First-principles data

* NaICl6 (R-3): PBEsol+SOC (remark: doubtful) hole mass (harmonic mean over directions) 4.343 m_e
* Ta2S5 (C2/c): AM05 hole mass (harmonic mean over directions) 0.404 m_e
* GaAl3AsP2Sb (Amm2): DFT (r2SCAN) hole mass (harmonic mean over directions) 0.272 m_e, highest zone-centre vibration of the computed cell 415.9 cm⁻¹, energy of mixing from GaAl3As3Sb and GaAl3P3Sb in the Amm2 structure -2.448 meV/atom
* AlB3P3As (Pm): rSCAN hole mass (harmonic mean over directions) 0.356 m_e
* NaAlS2 (C2/c): v2-sregTM (remark: doubtful) hole mass (harmonic mean over directions) 1.736 m_e
* CsGaAsH (P3m1): DFT (r2SCAN) (remark: doubtful: two programs disagree under PBEsol) hole mass (harmonic mean over directions) 0.228 m_e
* Mg2ZnBN3 (P63/mmc): DFT (PBEsol) hole mass (harmonic mean over directions) 0.438 m_e
* CdAl4Sb4S (R3m): r²SCAN+rVV10 hole mass (harmonic mean over directions) 0.235 m_e
* calcium indate (Fd-3m): DFT (r2SCAN) (remark: doubtful) hole mass (harmonic mean over directions) 1.807 m_e
* rubidium bismuth selenide (RbBiSe2) (R-3m): WC (remark: doubtful) hole mass (harmonic mean over directions) 0.733 m_e
* ordered ZnSe0.125Te0.875 (P-42m): DFT (PBEsol) hole mass (harmonic mean over directions) 0.185 m_e, shear modulus (Hill average) 24.60 GPa, Young's modulus (Hill average) 63.73 GPa, elastic constant C11 73.22 GPa, elastic constant C12 41.25 GPa
* AcAg2BS4 (I222): DFT (PBEsol) hole mass (harmonic mean over directions) 0.422 m_e, shear modulus (Hill average) 28.61 GPa, Young's modulus (Hill average) 76.66 GPa, Poisson's ratio (Hill average) 0.340, longitudinal speed of sound in a polycrystal 4.344 km/s
* Na5PS (P4/mmm): PBEsol+D3(BJ) (remark: doubtful) hole mass (harmonic mean over directions) 0.707 m_e
* SrHOI (P63mc): DFT (LDA) hole mass (harmonic mean over directions) 0.747 m_e, shear modulus (Hill average) 14.94 GPa, Young's modulus (Hill average) 39.83 GPa, elastic constant C11 67.83 GPa, elastic constant C12 33.16 GPa
* Sn2SiN4 (P21/m): MVS hole mass (harmonic mean over directions) 1.559 m_e
* CdAlSbSe (R3m): DFT (r2SCAN) hole mass (harmonic mean over directions) 0.209 m_e